Task: estimate the DFT (r2SCAN) result for AlMg2CuSe4 [I-4].
Answer: shear modulus G 23 GPa and Young's modulus 60 GPa

Q: What does DFT (r2SCAN) give for TiHf16Zn15O48 [P1]?
A: The shear modulus G is 75 GPa and the Young's modulus is 201 GPa.

Q: What does DFT (r2SCAN) give for orthorhombic AlYbO3?
A: The shear modulus G is 126 GPa and the Young's modulus is 316 GPa.

Q: What does r²SCAN+rVV10 give for Pt5Pr [P6/mmm]?
A: The shear modulus G is 84 GPa and the Young's modulus is 223 GPa.

Task: estimate the DFT (r2SCAN) result for Ni2BaGe [Pmmn].
Answer: shear modulus G 25 GPa and Young's modulus 66 GPa

Q: What does DFT (r2SCAN) give for Ga2MgTb2 [P4/mbm]?
A: The shear modulus G is 42 GPa and the Young's modulus is 104 GPa.

Q: What does DFT (r2SCAN) give for LaAu6Ga4 [P-6m2]?
A: The shear modulus G is 29 GPa and the Young's modulus is 79 GPa.

Task: estimate the DFT (PBEsol) result for Ga5Ni2Y [Immm].
Answer: shear modulus G 52 GPa and Young's modulus 134 GPa

Q: What does r²SCAN+rVV10 give for ZrCs2Cl6 [Fm-3m]?
A: The shear modulus G is 8 GPa and the Young's modulus is 21 GPa.

Q: What does r²SCAN+rVV10 give for Cu3NbTe2Se2 [Cmm2]?
A: The shear modulus G is 26 GPa and the Young's modulus is 64 GPa.

Task: estimate the r²SCAN+U result for VSnO4 [P-1].
Answer: shear modulus G 100 GPa and Young's modulus 259 GPa

Q: What does r²SCAN+rVV10 give for Ga2Ca2O5 [Ima2]?
A: The shear modulus G is 69 GPa and the Young's modulus is 180 GPa.

Q: What does r²SCAN+rVV10 give for Ga11ZnCo4 [P2/m]?
A: The shear modulus G is 69 GPa and the Young's modulus is 174 GPa.

Q: What does r²SCAN+rVV10 give for ordered MgTe0.75Se0.25 [Pmm2]?
A: The shear modulus G is 14 GPa and the Young's modulus is 38 GPa.

Task: estimate the DFT (r2SCAN) result for La2Pd4Zn5 [Fmmm].
Answer: shear modulus G 33 GPa and Young's modulus 89 GPa

Q: What does DFT (r2SCAN) give for LiHf3N4 [I4/mmm]?
A: The shear modulus G is 179 GPa and the Young's modulus is 430 GPa.

Task: estimate the r²SCAN+rVV10 result for Sc5Si2Te [I4/mcm].
Answer: shear modulus G 51 GPa and Young's modulus 127 GPa

Q: What does DFT (r2SCAN) give for Cd2SiS4 [I-42m]?
A: The shear modulus G is 15 GPa and the Young's modulus is 41 GPa.

Task: estimate the DFT (r2SCAN) result for Y5Sn4 [Cmce].
Answer: shear modulus G 29 GPa and Young's modulus 75 GPa

Task: estimate the DFT (PBEsol) result for AlY [Pm-3m].
Answer: shear modulus G 38 GPa and Young's modulus 97 GPa

Q: What does DFT (r2SCAN) give for Fe17Ni12 [I-43m]?
A: The shear modulus G is 62 GPa and the Young's modulus is 168 GPa.

Q: What does DFT (r2SCAN) give for Y2Cu2Pb [P4/mbm]?
A: The shear modulus G is 38 GPa and the Young's modulus is 97 GPa.

Task: estimate the DFT (PBEsol) result for PtZrSi [Pnma].
Answer: shear modulus G 110 GPa and Young's modulus 279 GPa

Task: estimate the DFT (r2SCAN) result for Nb2NaO4 [Pbcm].
Answer: shear modulus G 49 GPa and Young's modulus 127 GPa

Q: What does DFT (r2SCAN) give for CrAlGa14O24 [P1]?
A: The shear modulus G is 82 GPa and the Young's modulus is 215 GPa.

Task: estimate the DFT (r2SCAN) result for URh2Sn [I4/mmm].
Answer: shear modulus G 11 GPa and Young's modulus 33 GPa

Q: What does r²SCAN+rVV10 give for Sc2GeTe [R-3m]?
A: The shear modulus G is 47 GPa and the Young's modulus is 115 GPa.

Task: estimate the r²SCAN+rVV10 result for NaCl·2H2O [P21/c].
Answer: shear modulus G 8 GPa and Young's modulus 22 GPa

Task: estimate the DFT (r2SCAN) result for Pd4Ni [I4/mmm].
Answer: shear modulus G 67 GPa and Young's modulus 180 GPa

Q: What does DFT (r2SCAN) give for NaKSi2O5 [P21/c]?
A: The shear modulus G is 28 GPa and the Young's modulus is 69 GPa.

Task: estimate the r²SCAN+rVV10 result for Al2SeS2 [I41md].
Answer: shear modulus G 23 GPa and Young's modulus 57 GPa

Task: estimate the DFT (r2SCAN) result for NbHfC2 [R-3m].
Answer: shear modulus G 208 GPa and Young's modulus 500 GPa